Calculations on Nb replacing W (NbW) in hexagonal Se4TaW in P-6m2 (substituted fraction x = 1/4) with PBE+D3(BJ) (remark: doubtful) yield a density of states within about 0.4 eV of the Fermi energy of 0.498 states/eV per atom.

With revPBE, we obtain for orthorhombic Mo2Si8TaW in Cmm2 a density of states within about 0.4 eV of the Fermi energy of 0.232 states/eV per atom.

With PBE+D3(BJ), we obtain for Br replacing Te (BrTe) in trigonal Te2Zr in P-3m1 (-0.75% biaxial strain in the (0001) plane, 1/18 doping) a density of states within about 0.4 eV of the Fermi energy of 0.371 states/eV per atom.

Calculations on a neutral Zn antisite on the Hf site (ZnHf) in cubic CaHfIrZn in F-43m (32 atoms per supercell) with GGA-PBEsol yield a density of states within about 0.4 eV of the Fermi energy of 0.555 states/eV per atom.

Calculations on hexagonal HfMoN2 in P-6m2 with LDA yield a density of states within about 0.4 eV of the Fermi energy of 0.299 states/eV per atom.

Calculations on hexagonal MoS4Ta in P-6m2 with r²SCAN yield a density of states within about 0.4 eV of the Fermi energy of 0.320 states/eV per atom.

With GGA-PBE, we obtain for hexagonal N2TaV in P-6 a density of states within about 0.4 eV of the Fermi energy of 0.242 states/eV per atom.

With revTPSS, we obtain for VTaGeSi3 in P4mm a density of states within about 0.4 eV of the Fermi energy of 0.353 states/eV per atom.

Calculations on tetragonal CuPd3 in I4/mmm with LDA (remark: doubtful) yield a density of states within about 0.4 eV of the Fermi energy of 1.026 states/eV per atom.

Calculations on Cl replacing S (ClS) (next to 1 Nb and 2 Ta) in a sheet of NbS8Ta3 (substituted fraction x = 1/24) with r²SCAN (remark: doubtful) yield a density of states within about 0.4 eV of the Fermi energy of 0.501 states/eV per atom.

With GGA-PBEsol, we obtain for a two-dimensional crystal of NbSe6Y a density of states within about 0.4 eV of the Fermi energy of 0.290 states/eV per atom.

With GGA-PBEsol, we obtain for a two-dimensional crystal of ReS4Ti (-0.75% in-plane biaxial strain) a density of states within about 0.4 eV of the Fermi energy of 0.325 states/eV per atom.

Calculations on Ge substituting for Si in FeB-type TiSi in Pnma (12.5% Ge) with rSCAN yield a density of states within about 0.4 eV of the Fermi energy of 0.367 states/eV per atom.

With GGA-PBEsol, we obtain for In substituting for Ag (3-fold site) in Ag5Pb2O6 in P-31m (1 in 10) (remark: doubtful: the average over energy may be far from the value at the Fermi level itself, and can even change the other way) a density of states within about 0.4 eV of the Fermi energy of 0.157 states/eV per atom.

Calculations on monoclinic Al5Mg in P2/m with r²SCAN yield a density of states within about 0.4 eV of the Fermi energy of 0.360 states/eV per atom.

Calculations on Nb replacing Ti (NbTi) (next to 6 N) in cubic CN3Ti4 in Pm-3m (25% Nb doping) with LDA yield a density of states within about 0.4 eV of the Fermi energy of 0.370 states/eV per atom.